Calculated properties

thermal ALD of TiSi₂ films on a (021)-oriented, Si-terminated C49-TiSi₂ substrate (axes a < c < b) by successive exposures to Ti(CH₃)Cl₃ and SiH₂Cl₂, doses: 10 Pa for 2 s then 100 Pa for 10 s, with 5 s purges / a mean-field microkinetic model on RPBE//rev-vdW-DF2 (worse than guessing on published processes) (remark: this model missed its lab check; the model has no sink for the precursor's carbon, so any that stays limits growth; some by-products' volatility is assumed; saturation is unsure, as dense layers rebuild the surface; no growth of TiSi2; that may be false, as this functional puts deposition too far uphill) / net Si growth per cycle (400 °C): 0.00 atoms/nm² / net Ti growth per cycle (400 °C): 0.00 atoms/nm²